At the r²SCAN+U level, Fe2O(PO4) (space group C2/c) shows a largest altermagnetic splitting of 0.55 eV, a mean altermagnetic splitting of 0.192 eV and a lead of the best altermagnetic order over the best other of 25.5 meV per magnetic atom.
According to r2SCAN meta-GGA, Y2Pt (space group Pnma) has a theoretical band gap of 0.00 eV.
According to DFT (PBE), the manganese iron arsenide MnFeAs (space group Pnma) has a formation energy of -0.15 eV/atom.
At the r2SCAN meta-GGA level, the Y-Cu-Bi compound YCuBi2 (space group P4/nmm) shows a density of 9.60 g/cm³, an energy above competing phases of 97 meV/atom, a cohesive energy of 3.61 eV/atom and a states at Fermi level of 0.27 per eV per atom.